Rb2HgI2Cl2 (space group P21/m), (11-2) surface by r2SCAN+rVV10 => surface energy 0.21 J/m²
HfSnO4 (space group Cmmm), (100) surface by r²SCAN => surface energy 1.40 J/m²
AuHf3N2 (space group Cmcm) by r²SCAN => magnetic moment 0.00 μB per atom
Ba3V2O7 (space group I4/mmm) by r2SCAN+U => volume 14.0 Å³ per atom
Nb5VGe5 (space group I222) by r²SCAN => volume 16.1 Å³ per atom
norbergite-type Al3BO6, (120) surface by r²SCAN => surface energy 1.93 J/m²
Rb3Rh2I9 (space group R-3c) by vdW-DF-cx => density 5.07 g/cm³, energy above competing phases 34 meV/atom
Rb2K2PdTe2Cl2 (space group Cmmm) by r2SCAN+rVV10 => calculated least direct gap 1.42 eV
CsHf12Ga3C6Bi6 (space group P-62m) by r2SCAN+rVV10, with faces that a learned potential relaxed and DFT didn't => formation energy of a 5 nm particle, from slabs that a learned potential relaxed and DFT didn't -0.604 eV per atom
TiO(NO3)2 (titanyl nitrate) (space group C2/c), (100) surface by r2SCAN+U+rVV10 => surface energy 0.10 J/m²
TaS (space group P-6m2), face: (0 0 1) by a learned potential, on slabs that it relaxed and DFT didn't => mean surface energy of the equilibrium shape, from slabs that a learned potential relaxed and DFT didn't 1.24 J/m², share of the equilibrium shape on its main form of face, from slabs that a learned potential relaxed and DFT didn't 43 %, flatness of the equilibrium shape, from slabs that a learned potential relaxed and DFT didn't 1.3, elongation of the equilibrium shape, from slabs that a learned potential relaxed and DFT didn't 1, sphericity of the equilibrium shape, from slabs that a learned potential relaxed and DFT didn't 0.95, share of the equilibrium shape on {001}, from slabs that a learned potential relaxed and DFT didn't 23 %
Li2HfCl6 (lithium hafnium chloride) (space group P-31m), (0001) surface by r2SCAN+rVV10 => semilocal ionisation energy 8.50 eV, semilocal electron affinity 4.33 eV